Ga<sub>7</sub>As<sub>2</sub>Sb<sub>5</sub> in R3m, #160 was studied in PET-MAD-S 1.6 (machine-learned potential), where its lowest optical phonon at the zone centre (negative if imaginary) equals 28.57 cm⁻¹.

La<sub>2</sub>NiTiO<sub>6</sub> in P4/mmm, #123 was studied in MACE-MPA-0 (machine-learned potential), where its lowest optical phonon at the zone centre (negative if imaginary) equals -90.84 cm⁻¹.

Within SevenNet-l3i5 (machine-learned potential), KYTi2O6 in Amm2 is found to have a lowest optical phonon at the zone centre (negative if imaginary) of -89.14 cm⁻¹.

Within PET-OMat-S (machine-learned potential), ScBi<sub>2</sub>FeO<sub>6</sub> in R3, #146 (remark: not the ground state) is found to have a lowest optical phonon at the zone centre (negative if imaginary) of 82.08 cm⁻¹.

Within DFT (LDA), tetragonal silicon disulfide is found to have a lowest optical phonon at the zone centre (negative if imaginary) of 118.7 cm⁻¹ and a mean electronic relative permittivity of 5.794.

Y<sub>6</sub>ScGaN<sub>8</sub> in C2/m, #12 was studied in PET-OMat-S+D3(BJ) (machine-learned potential), where its lowest optical phonon at the zone centre (negative if imaginary) equals -52.71 cm⁻¹.

KHfPBr<sub>2</sub> in P-6m2, #187 was studied in DFT-r2SCAN, where its lowest optical phonon at the zone centre (negative if imaginary) equals 57.43 cm⁻¹.

Within revPBE+D3(BJ), InGaAl2O6 in R3 is found to have a lowest optical phonon at the zone centre (negative if imaginary) of 157.2 cm⁻¹.

FeCr<sub>2</sub>S<sub>2</sub>Se<sub>2</sub> in C2/m, #12 was studied in MACE-MPA-0 (machine-learned potential), where its lowest optical phonon at the zone centre (negative if imaginary) equals 77.21 cm⁻¹.

zinc silicon nitride in R3m, #160 was studied in PBE+D4, where its lowest optical phonon at the zone centre (negative if imaginary) equals 164.1 cm⁻¹.

Al<sub>2</sub>NP in R3m, #160 was studied in DFT-PBEsol, where its lowest optical phonon at the zone centre (negative if imaginary) equals 147.5 cm⁻¹.

copper gallium sulfide in P6<sub>3</sub>/mmc, #194 was studied in DFT (LDA), where its lowest optical phonon at the zone centre (negative if imaginary) equals 10.71 cm⁻¹.

cubic perovskite barium zirconate (+3% biaxial strain in the (001) plane) was studied in DFT-PBE, where its lowest optical phonon at the zone centre (negative if imaginary) equals -83.49 cm⁻¹ and its mean electronic relative permittivity equals 4.891. In experiments on unstrained BaZrO3 (Pm-3m), the electronic permittivity is 4.

Within PET-MAD-S 1.6 (machine-learned potential), W<sub>2</sub>MoV<sub>3</sub>Si<sub>3</sub> in I4mm, #107 is found to have a lowest optical phonon at the zone centre (negative if imaginary) of 72.59 cm⁻¹.

Within DFT-PBE, Al<sub>3</sub>P<sub>2</sub>As in P3m1, #156 is found to have a lowest optical phonon at the zone centre (negative if imaginary) of 80.43 cm⁻¹.

HfTa2TiO8 in Cmmm was studied in SevenNet-l3i5 (machine-learned potential), where its lowest optical phonon at the zone centre (negative if imaginary) equals 76.38 cm⁻¹.